tetragonal Nb$_{2}$Ti$_{3}$CN$_{4}$ in I4mm, neutral Ti on the Nb site (next to 1 C and 5 N), 50-atom supercell, referenced to the pure elements
functional: DFT (PBEsol)
formation energy: -1.43 eV

MoW2O8 in Amm2, V substituting for W (7-fold site), 1 in 6
functional: BLYP
remark: doubtful: it includes the strain energy of another functional's geometry
substitution energy: -0.65 eV